- zinc-blende Ge0.5Si0.5 (space group F-43m), Sr_Si center: r²SCAN with HSE06 band edges (remark: a charge may not be stable; not converged with the cell's size) transition level above valence band (-1/-2) 0.90 eV, transition level below conduction band (-1/-2) 0.19 eV
- underdense amorphous InGaZnO4 of density 5.53 g/cm³, Ga atom (with a share of the trapped electrons; neighbours O at 1.87, 1.90 and 1.92 Å; nearest metal In at 2.64 Å; 1.58 Å from the defect) at an O vacancy (charge 0; the missing O was bonded to 1 In and 2 Ga; nearest metals Ga at 1.6 Å, In at 1.7 Å, Ga at 2.5 Å, Zn at 3.0 Å and Ga at 3.5 Å): r²SCAN (remark: a learned potential made the glass) gain of s electrons in the atom's sphere (relative to the same atom without the defect) 0.09
- a free-standing (011) film of 8 cation layers cut from polar orthorhombic (Pca21) ZrO2, polar axis c, with 3 H2O taken up on each face and 1 × (H⁺ taken off on the positive face and H⁺ added on the negative face) per 38 Å² cell: one-shot HSE06 on r²SCAN+rVV10 orbitals and geometries (remark: not checked against measurements; some molecules are loosely bound and turn easily; sensitive to the arrangement of H; the k-mesh can miss a band edge) electron affinity (from the bulk band edge, polarization's positive face) 1.63 eV, electron affinity (from the bulk band edge, polarization's negative face) 1.85 eV
- bare CoSi2(111) slab whose topmost trilayer is Si–Co–Si, Si atom (in C6H16NSi; bonded to 2 H and N, and to Co and Si of the surface) of reacted SiH3(NiPr2) (split into C6H16NSi (on Co and Si) and H (on Co and Si)), at a coverage of 0.91/nm²: r²SCAN ΔSCF on r²SCAN+rVV10 geometries (remark: its lab check passed, but had no case like this; other products may be lower) core-level Si 2p3/2 binding energy (from the Fermi level, calibrated to one measured line) 99.83 eV, core-level Si 2p3/2 binding-energy shift (relative to the substrate's own line) 0.44 eV, initial-state part of the Si 2p3/2 shift (relative to the substrate's own line) -0.27 eV, final-state (screening) part of the Si 2p3/2 shift (relative to the substrate's own line) 0.71 eV
- Mo((CH3)3CNH)(NH2)* → Mo(NH2)* + (CH3)3CNH* on the Mo/N-terminated β-Mo2N(001) surface: harmonic transition-state theory on RPBE//rev-vdW-DF2 log10 of the backward rate constant in s⁻¹ (300 °C, per site at unit coverages) 12.2
- fivefold site on the (01-12) surface of GaF3, ligand transfer F* + Al(CH3)3 → CH3* + AlF(CH3)2, which hands CH3 to a top Ga atom (originally bonded to 5 F), lateral cell area of 2.01 nm²: rev-vdW-DF2//r²SCAN+rVV10 (remark: not checked against measurements) reaction energy (from the separated reactants to the separated products) -0.71 eV, reaction energy (from the separated reactants to the adsorbed products, before desorption) -2.32 eV, desorption energy of the gaseous product 1.61 eV
- isolated neutral P–K atom pair, lowest electronic state found, unrestricted calculation: scalar-relativistic r²SCAN net number of unpaired spins (0.15 Å apart) 2, net number of unpaired spins (0.2 Å apart) 2, net number of unpaired spins (0.25 Å apart) 2, net number of unpaired spins (0.3 Å apart) 2, net number of unpaired spins (0.35 Å apart) 0.00, net number of unpaired spins (0.4 Å apart) 0.00
- gaseous SnOBr, name: bromooxotin: ωB97M-V//ωB97X-D3(BJ) O 2p share of the extra electron's orbital in the relaxed anion 67 %, Br 4p share of the extra electron's orbital in the relaxed anion 13 %, Sn 5s share of the extra electron's orbital in the relaxed anion 10 %, Sn 5p share of the extra electron's orbital in the relaxed anion 6 %, root-mean-square radius of the extra electron's orbital in the relaxed anion 1.9 Å
- pristine C54 TiSi2(001), Si atom (bonded to 3 H and N, and to Si and Ti of the surface) of intact adsorbed trisilylamine, at a coverage of 0.64/nm²: RPBE ΔSCF on r²SCAN+rVV10 geometries (remark: not checked against measurements; the thin slab distorts; the surface is metastable, as it has a lower form; at best metastable, as a reacted form is lower; a bond of the surface opens) core-level Si 2p3/2 binding-energy shift (relative to Si bonded to 3 H and N in gaseous SiH3(NSi2H6), after adding the adsorbate-free surface's work function) -2.84 eV
- 5-layer stack of WS2 in AbA CaC AbA BaB AcA stacking, stacking sequence read from the bottom up, capital letters denote anions: rev-vdW-DF2 (remark: not checked against measurements) valence band maximum relative to the vacuum above -5.432 eV, conduction band minimum relative to the vacuum above -4.360 eV
- surface reaction NHN_ads → NH_ads + N_ads on HfN(100) terminated by both Hf and N atoms: harmonic transition-state theory on r²SCAN+rVV10//rev-vdW-DF2 (remark: the same calculation in rev-vdW-DF2 missed its lab check on barriers; the program warned about an electronic state; only an estimate, as no saddle converged) log10 of the forward rate constant in s⁻¹ (200 °C) 2.0, log10 of the forward rate constant in s⁻¹ (300 °C) 4.0, log10 of the forward rate constant in s⁻¹ (400 °C) 5.4, log10 of the backward rate constant in s⁻¹ (300 °C, per site at unit coverages) 1.6
- gaseous Mg(iPr)Cl: PBE0-D3(BJ) Mg-C distance (centre to ligand) 2.099 Å, Mg-Cl distance (centre to ligand) 2.196 Å, intrinsic atomic orbital charge on the central Mg 1.44 e, Bader charge on the central Mg 1.58 e